Formula & Space group & System & Functional & Remark & Result \\
\hline
AgCd2InS4 & I-42m & F on S's site, in the growth that favours it most & r2SCAN+rVV10 with HSE06 band edges & - & formation energy in the +1 charge state with the Fermi level at the valence band maximum 0.28 eV; formation energy in the -1 charge state with the Fermi level at the valence band maximum 3.42 eV \\
4H-silicon carbide & - & substitutional Zn impurity at the C site, Wyckoff 2b, x = 1/3, y = 2/3, z = 0.44, at the chemical potential limit most favourable to the defect & r2SCAN with HSE06 band edges & further charges may be stable & formation energy in the -2 charge state with the Fermi level at the valence band maximum 12.05 eV \\
Tb₃CuSiSe₇ & #173 & substitutional Mg impurity at the Cu site, at the allowed chemical potentials that minimize its formation energy & r2SCAN with HSE06 band edges & - & formation energy in the +1 charge state with the Fermi level at the valence band maximum -0.39 eV; formation energy in the 0 charge state with the Fermi level at the valence band maximum 1.93 eV \\
Ca₂BiO₂(AsO₄) & #36 & vacant O site, Wyckoff position 8b at (0.15, 0.5, 0.75), most favourable chemical potential limit for the defect & r2SCAN with HSE06 band edges & further charges may be stable & formation energy in the +2 charge state with the Fermi level at the valence band maximum -2.64 eV; formation energy in the +1 charge state with the Fermi level at the valence band maximum -0.23 eV; formation energy in the 0 charge state with the Fermi level at the valence band maximum 2.11 eV \\